Simulation summary

When the Ge_Al defect in AlN (charge 0, spin 1/2, about Cs symmetry, nucleus: Al with 4 N at 1.89 to 1.90 Å, 5.2 Å from the atom with the most spin) is calculated with hybrid DFT (HSE06) (remark: this charge is never the stable one), the ²⁷Al quadrupolar coupling constant is 1.73 MHz, the EFG asymmetry (Vxx − Vyy)/Vzz is 0.01, the net spin within the atom's Voronoi cell is 0.003 electrons and the s-orbital spin population in the atom's PAW sphere is 0.001 electrons.
We ran r²SCAN on HSE06 geometries on In on Al's site in α-Al2O3 (space group R-3c) (charge +1, spin 1/2, about C1 symmetry, nucleus: Al with 6 O at 1.82 to 1.96 Å, 1.95 Å from the atom with the most spin) (remark: the sign means little, as η is near 1) and found that its ²⁷Al quadrupolar coupling constant is 3.42 MHz.